Formula; Symmetry; Case; Functional; Remark; Result
3R-WS2; R3m; sheet, 2 layers; rev-vdW-DF2; -; harmonic mean of the directional hole effective masses 1.037 m₀
LaSi2TaO8; I-4m2, no. 119; -; DFT (PBE); doubtful; harmonic mean of the directional hole effective masses 1.354 m₀
ordered Sn0.5Ge0.25Si0.25; R3m, no. 160; -; r²SCAN+D3(BJ); doubtful: the gap is so narrow that the bands may be inverted; harmonic mean of the directional hole effective masses 0.043 m₀
rhombohedral SbI3; R-3; -; TASK; -; harmonic mean of the directional hole effective masses 4.085 m₀
alpha-PtO2; P-3m1, no. 164; two-dimensional (2D) nanosheet, 1 layer; vdW-DF-C09; doubtful; harmonic mean of the directional hole effective masses 2.680 m₀
PtS2; P-3m1, no. 164; two-dimensional (2D) nanosheet, 2 layers; rev-vdW-DF2; -; harmonic mean of the directional hole effective masses 0.488 m₀
ordered Sn0.75Ge0.25SSe; P3m1, no. 156; -; GLLB-SC; -; harmonic mean of the directional hole effective masses 0.649 m₀
LuScSiGeO7; P1, no. 1; -; vdW-DF; doubtful; harmonic mean of the directional hole effective masses 3.008 m₀
Cs2LiGaH4F2; C2/m, no. 12; -; DFT-LDA; doubtful; harmonic mean of the directional hole effective masses 0.772 m₀
Ga6TeSe3S2; Cm, no. 8; -; PBE+D3(BJ); -; harmonic mean of the directional hole effective masses 0.267 m₀
Sc2AlN3; C2/c, no. 15; -; DFT (PBEsol); -; "harmonic mean of the directional hole effective masses 0.403 m₀; Hill-averaged shear modulus GH 161.1 GPa; VRH Young's modulus 388.8 GPa; ν (Hill average) 0.207; longitudinal sound speed in the polycrystalline material 10.12 km/s"
MgTaVO6; Amm2, no. 38; -; DFT (PBEsol); doubtful; harmonic mean of the directional hole effective masses 3.488 m₀
ZnSnO3; C2/m, no. 12; -; r2SCAN meta-GGA; doubtful; harmonic mean of the directional hole effective masses 6.177 m₀
Tl2O; R-3m, no. 166; two-dimensional (2D) nanosheet, 1 layer; r2SCAN meta-GGA; -; harmonic mean of the directional hole effective masses 0.284 m₀
ordered YSc0.5In0.5N2; R-3m, no. 166; -; DFT (PBE); -; harmonic mean of the directional hole effective masses 0.554 m₀
Ba3ZrSn2O9; P-3m1; -; DFT (PBEsol); doubtful; harmonic mean of the directional hole effective masses 1.075 m₀